First-principles data

Zr2Rh2InGa (Amm2); PET-MAD-S 1.6 (machine-learned potential); mixing energy relative to ZrRhGa and ZrRhIn in the P-6m2 structure: 28.35 meV/atom